Computed values

ordered Sn0.125Ge0.125Si0.75 (P-42m, No. 111), pressure: 1.5 GPa by GGA-PBE -> change in volume -1.891 %
ZrTa3Nb4N8 (P3m1), at 12 GPa by r²SCAN -> change in volume -3.311 %
Ti3V2CN4 (R3m, No. 160), pressure: 6 GPa by GGA-PBEsol -> change in volume -1.842 %
ordered GeTe0.25Se0.75 (R3m, No. 160), pressure: 2 GPa by GGA-PBEsol -> change in volume -3.821 %
GeBiSbSe4 (I-4m2, No. 119), pressure: 1.5 GPa by GGA-PBEsol -> change in volume -2.485 %
CaSrSn2O6 (P4/mmm, No. 123), pressure: 4 GPa by GGA-PBEsol -> change in volume -2.345 %
Sr2PbTi3O9 (P4/mmm, No. 123), pressure: 8 GPa by r²SCAN -> change in volume -3.806 %
GeSi4C5 (R3m), at 0.5 GPa by rev-vdW-DF2 -> change in volume -0.603 %
K2Br3 (R-3c, No. 167), pressure: 8 GPa by GGA-PBEsol -> change in volume -28.06 %
ScIn2GaO6 (P-6m2, No. 187), pressure: 4 GPa by GGA-PBE -> change in volume -2.375 %
Li2Br3 (R-3c, No. 167), pressure: 6 GPa by GGA-PBEsol -> change in volume -15.51 %
CsAgO (I4/mmm, No. 139), pressure: 4 GPa by GGA-PBEsol -> change in volume -12.25 %